{"formula": "K2DyCl5", "sg": "Pnma", "xc": "r2SCAN+rVV10", "elastic shear modulus [GPa]": 15, "modulus of elasticity [GPa]": 37}
{"formula": "cubic Mo1 Ru1 V2", "sg": "Fm-3m, #225", "xc": "r2SCAN meta-GGA", "elastic shear modulus [GPa]": 123, "modulus of elasticity [GPa]": 319}
{"formula": "monoclinic Ag4 Ga1", "sg": "P2_1/m, #11", "xc": "r2SCAN meta-GGA", "elastic shear modulus [GPa]": 21, "modulus of elasticity [GPa]": 58}
{"formula": "orthorhombic Ag4 Ga2 La1", "sg": "Cmmm, #65", "xc": "r2SCAN meta-GGA", "elastic shear modulus [GPa]": 31, "modulus of elasticity [GPa]": 83}
{"formula": "tetragonal Al4 Ge1 Sb2 Te1", "sg": "I-42m, #121", "xc": "r2SCAN+rVV10", "elastic shear modulus [GPa]": 32, "modulus of elasticity [GPa]": 81}
{"formula": "A-site-ordered perovskite LaCu3Ru4O12", "xc": "r2SCAN meta-GGA", "elastic shear modulus [GPa]": 91, "modulus of elasticity [GPa]": 241}
{"formula": "tetragonal Ge7 In1 Zr4", "sg": "I-4m2, #119", "xc": "r2SCAN meta-GGA", "elastic shear modulus [GPa]": 75, "modulus of elasticity [GPa]": 185}
{"formula": "Ba2LaTaO6", "sg": "C2/m", "xc": "r2SCAN meta-GGA", "elastic shear modulus [GPa]": 45, "modulus of elasticity [GPa]": 122}
{"formula": "trigonal Co7 Ni2", "sg": "P-31m, #162", "xc": "r2SCAN meta-GGA", "elastic shear modulus [GPa]": 99, "modulus of elasticity [GPa]": 258}
{"formula": "orthorhombic Ge1 N2 Sr2", "sg": "Cmce, #64", "xc": "r2SCAN meta-GGA", "elastic shear modulus [GPa]": 38.2, "modulus of elasticity [GPa]": 96}
{"formula": "Mn6O11(OH)", "sg": "Cc", "xc": "r2SCAN meta-GGA", "elastic shear modulus [GPa]": 75, "modulus of elasticity [GPa]": 196}
{"formula": "monoclinic O9 V4 Zn2", "sg": "C2/c, #15", "xc": "r2SCAN+U", "elastic shear modulus [GPa]": 49, "modulus of elasticity [GPa]": 126}
{"formula": "orthorhombic Ba2 Ga3 Sn1", "sg": "Fmmm, #69", "xc": "r2SCAN meta-GGA", "elastic shear modulus [GPa]": 34, "modulus of elasticity [GPa]": 80}
{"formula": "monoclinic B2 O6 Pb3", "sg": "C2/m, #12", "xc": "r2SCAN meta-GGA", "elastic shear modulus [GPa]": 16, "modulus of elasticity [GPa]": 42}
{"formula": "rhombohedral In3 Li1 Sr4", "sg": "R-3m, #166", "xc": "r2SCAN+rVV10", "elastic shear modulus [GPa]": 19, "modulus of elasticity [GPa]": 45}
{"formula": "monoclinic La2 Ni1 O6 Pt1", "sg": "P2_1/c, #14", "xc": "r2SCAN meta-GGA", "elastic shear modulus [GPa]": 61, "modulus of elasticity [GPa]": 162}
{"formula": "La4Sb3S", "sg": "P2/c", "xc": "r2SCAN+rVV10", "elastic shear modulus [GPa]": 36, "modulus of elasticity [GPa]": 90}
{"formula": "orthorhombic Er3 Ni6 Sn5", "sg": "Immm, #71", "xc": "r2SCAN meta-GGA", "elastic shear modulus [GPa]": 48, "modulus of elasticity [GPa]": 125}
{"formula": "orthorhombic Al1 Au1 Te2", "sg": "Ibam, #72", "xc": "r2SCAN+rVV10", "elastic shear modulus [GPa]": 15, "modulus of elasticity [GPa]": 37}
{"formula": "rhombohedral Ga3 Te1", "sg": "R-3m, #166", "xc": "r2SCAN+rVV10", "elastic shear modulus [GPa]": 22, "modulus of elasticity [GPa]": 59}
{"formula": "PbVO3", "sg": "P4mm", "xc": "r2SCAN meta-GGA", "elastic shear modulus [GPa]": 45, "modulus of elasticity [GPa]": 109}
{"formula": "FeCo3Al2", "sg": "P4/mmm", "xc": "r2SCAN+rVV10", "elastic shear modulus [GPa]": 128, "modulus of elasticity [GPa]": 314}
{"formula": "orthorhombic Au1 Cs1 P1", "sg": "Cmce, #64", "xc": "r2SCAN+rVV10", "elastic shear modulus [GPa]": 11, "modulus of elasticity [GPa]": 28}
{"formula": "monoclinic ordered As2Se1.5S1.5", "sg": "P2_1/m, #11", "xc": "r2SCAN+rVV10", "elastic shear modulus [GPa]": 11, "modulus of elasticity [GPa]": 29}